Zn at the fcc Cu Σ19(331)[11̄0] symmetric tilt grain boundary, A = 1.11 nm² per solute / RPBE (remark: the same calculation in r2SCAN missed its lab check) / segregation energy at the most stable site, relative to a substitutional site in bulk Cu (negative = favorable segregation) -0.06 eV